First-principles data

AgMg₂GaTe₄ [I4̄2m, tetragonal] by the study of doping limits (r2SCAN, against HSE06's band edges) => n-type doping limit below the conduction band minimum 0.70 eV, VBM-referenced Fermi energy at the hole-doping limit 0.44 eV
Sc₂ZrAg [P4/mmm, tetragonal], (111) slab by r2SCAN meta-GGA => work function 3.26 eV
Cs₂Mg₃SnP₄ [Cm, monoclinic], (100) slab by r2SCAN meta-GGA (remark: may be polar) => specific surface energy 0.37 J/m^2
In6MoO12 [R-3], interstitial S by r2SCAN, against HSE06's band edges => acceptor level above the VBM 3.00 eV, depth of the defect's deepest level from the nearer band edge 1.02 eV